Simulation summary

With r2SCAN, we obtain for HfFeSb (P-62m, hexagonal) a DOS(E_F) (with SOC) of 0.43 per eV per atom.